| crystal | system | theory | remark | log10(net TOF / s⁻¹) at 150 °C, without competing reactions | log10(net TOF / s⁻¹) at 250 °C, without competing reactions | log10(net TOF / s⁻¹) at 350 °C, without competing reactions |
|---|---|---|---|---|---|---|
| OH-terminated amorphous SiO₂ (4.1 OH nm⁻²) | reaction O-[C3H9Si]* + RuCp2 → O-Ru(C5H5)* + [C3H9Si]C5H5 (RuCp2 = bis(cyclopentadienyl)ruthenium) at a full inhibitor layer of (dimethylamino)trimethylsilane (bound by SiMe3(NMe2) + H* → SiC3H9* + C2H7N; 2.8 per nm²), 1.45 nm² cell, gas at 10 Pa | transition-state theory on ωB97M-V//r2SCAN+rVV10 | not checked against measurements; a higher saddle may lie on the way; one patch of a glass that a learned potential made; the slab has a lower form; with estimated vibrations | -44.0 | -35.8 | -30.1 |